Task: estimate the r²SCAN+rVV10 result for SnVAs2 (space group Pmmn).
Answer: magnetization M 0.0 μB per atom

Task: estimate the r²SCAN+rVV10 result for PdIn2Se4 (space group P-1).
Answer: magnetization M 0.0 μB per atom

Task: estimate the r²SCAN+rVV10 result for Sc3Se3S (space group Pm-3m).
Answer: magnetization M 0.0 μB per atom

Task: estimate the r²SCAN+rVV10 result for Au3RhSb2 (space group P1).
Answer: magnetization M 0.0 μB per atom

Q: What does r2SCAN meta-GGA give for ordered Sr0.6Ca0.4O (space group R-3m)?
A: The magnetization M is 0.0 μB per atom.

Task: estimate the r2SCAN meta-GGA result for PdMg (space group P4/mmm).
Answer: magnetization M 0.0 μB per atom

Q: What does r²SCAN+rVV10 give for NbP (space group P-6m2)?
A: The magnetization M is 0.0 μB per atom.

Q: What does r²SCAN+rVV10 give for SnZrO3 (space group R-3)?
A: The magnetization M is 0.0 μB per atom.